{"formula": "TaZn₈ intermetallic", "sg": "I4/mmm", "case": "(100) surface, d_slab = 8.2 Å", "xc": "HISS", "remark": "doubtful: it includes the strain energy of another functional's geometry", "surface energy σ [J/m²]": 0.94}
{"formula": "ZrPS", "sg": "P4/nmm", "case": "(100) surface, 7.1 Å film", "xc": "PBEsol", "surface energy σ [J/m²]": 1.19}